Computed values

| Formula | Space group | Theory | Result |
|---|---|---|---|
| Mg2Ni2Ga3 | C2/m, no. 12 | r²SCAN | principal component of the electric field gradient at the magnesium site -1.45 ×10²¹ V/m²; EFG asymmetry (Mg) 0.28; size of the Mg NMR quadrupolar coupling CQ 6.96 MHz; highest nuclear quadrupole resonance frequency of magnesium 2.06 MHz; principal component of the electric field gradient at the nickel site -3.27 ×10²¹ V/m²; EFG asymmetry (Ni) 0.29 |
| BaU2Te5 | I4/mcm | r²SCAN+rVV10 | principal component of the electric field gradient at the barium site 0.165 ×10²¹ V/m²; EFG asymmetry (Ba) 0.00; size of the Ba NMR quadrupolar coupling CQ 0.942 MHz; highest nuclear quadrupole resonance frequency of barium 0.471 MHz |
| Ti2NiPt2CuAl2 | P-4m2, no. 115 | r²SCAN | principal component of the electric field gradient at the titanium site 0.29 ×10²¹ V/m²; EFG asymmetry (Ti) 0.93; size of the Ti NMR quadrupolar coupling CQ 1.70 MHz; highest nuclear quadrupole resonance frequency of titanium 0.331 MHz; principal component of the electric field gradient at the nickel site 2.34 ×10²¹ V/m²; EFG asymmetry (Ni) 0.00 |
| Na3PbIn3O8 | R-3m, no. 166 | r²SCAN | principal component of the electric field gradient at the sodium site 0.37 ×10²¹ V/m²; EFG asymmetry (Na) 0.75; size of the Na NMR quadrupolar coupling CQ 0.939 MHz; highest nuclear quadrupole resonance frequency of sodium 0.512 MHz; principal component of the electric field gradient at the lead site 13.0 ×10²¹ V/m²; EFG asymmetry (Pb) 0.00 |
| Co3Se8 | R-3, no. 148 | r²SCAN | principal component of the electric field gradient at the cobalt site 2.85 ×10²¹ V/m²; EFG asymmetry (Co) 0.95; size of the Co NMR quadrupolar coupling CQ 29.0 MHz; highest nuclear quadrupole resonance frequency of cobalt 5.61 MHz |
| sodalite-type tetracalcium trialuminate | - | r²SCAN | principal component of the electric field gradient at the calcium site -3.82 ×10²¹ V/m²; EFG asymmetry (Ca) 0.00; size of the Ca NMR quadrupolar coupling CQ 3.77 MHz; highest nuclear quadrupole resonance frequency of calcium 0.808 MHz; principal component of the electric field gradient at the aluminum site 0.28 ×10²¹ V/m²; EFG asymmetry (Al) 0.00 |
| Y4Au3Si | Pmm2 | r²SCAN | principal component of the electric field gradient at the silicon site -1.65 ×10²¹ V/m²; EFG asymmetry (Si) 0.39 |
| K2Y2HfTe6 | C2/m | r²SCAN+rVV10 | principal component of the electric field gradient at the hafnium site -4.14 ×10²¹ V/m²; EFG asymmetry (Hf) 0.58; size of the Hf NMR quadrupolar coupling CQ 337 MHz; highest nuclear quadrupole resonance frequency of hafnium 69.8 MHz |
| La6Pt5Cu | P-1, no. 2 | r²SCAN | principal component of the electric field gradient at the copper site 3.93 ×10²¹ V/m²; EFG asymmetry (Cu) 0.57; size of the Cu NMR quadrupolar coupling CQ 20.9 MHz; highest nuclear quadrupole resonance frequency of copper 11.0 MHz |
| K2CrCl5·H2O | Pnma, no. 62 | r²SCAN+U | principal component of the electric field gradient at the hydrogen site 3.55 ×10²¹ V/m²; EFG asymmetry (H) 0.14; size of the H NMR quadrupolar coupling CQ 0.245 MHz; highest nuclear quadrupole resonance frequency of hydrogen 0.192 MHz |
| Ca2SnN2 | Cmce | r²SCAN | principal component of the electric field gradient at the tin site 17.6 ×10²¹ V/m²; EFG asymmetry (Sn) 0.37 |
| TbCu2Si2 | I4/mmm, no. 139 | r²SCAN | principal component of the electric field gradient at the copper site -1.38 ×10²¹ V/m²; EFG asymmetry (Cu) 0.00; size of the Cu NMR quadrupolar coupling CQ 7.34 MHz; highest nuclear quadrupole resonance frequency of copper 3.67 MHz; principal component of the electric field gradient at the silicon site 1.23 ×10²¹ V/m²; EFG asymmetry (Si) 0.00 |
| AuCr4S8 | F-43m, no. 216 | r²SCAN | principal component of the electric field gradient at the gold site 0.00 ×10²¹ V/m²; principal component of the electric field gradient at the chromium site 0.29 ×10²¹ V/m²; EFG asymmetry (Cr) 0.00; size of the Cr NMR quadrupolar coupling CQ 1.05 MHz; highest nuclear quadrupole resonance frequency of chromium 0.527 MHz |
| FeON | I4/mmm, no. 139 | r²SCAN | principal component of the electric field gradient at the iron site -8.45 ×10²¹ V/m²; EFG asymmetry (Fe) 0.07; principal component of the electric field gradient at the oxygen site -4.56 ×10²¹ V/m²; EFG asymmetry (O) 0.06; size of the O NMR quadrupolar coupling CQ 2.83 MHz; highest nuclear quadrupole resonance frequency of oxygen 0.847 MHz |
| Lu2WO6 | P212121, no. 19 | r²SCAN | principal component of the electric field gradient at the tungsten site 15.7 ×10²¹ V/m²; EFG asymmetry (W) 0.55 |
| In3Ga2Sn2 | C2/m, no. 12 | r²SCAN | principal component of the electric field gradient at the gallium site -6.64 ×10²¹ V/m²; EFG asymmetry (Ga) 0.31; size of the Ga NMR quadrupolar coupling CQ 27.4 MHz; highest nuclear quadrupole resonance frequency of gallium 13.9 MHz; principal component of the electric field gradient at the tin site 5.47 ×10²¹ V/m²; EFG asymmetry (Sn) 0.81 |